Calculated properties

Task: estimate the DFT-LDA result for Ga1 In1 P1 Sb1 (No. 8) (remark: doubtful: it includes the strain energy of another functional's geometry).
Answer: mixing enthalpy with respect to P3m1 InGaSb2 and P3m1 InGaP2 2.832 meV/atom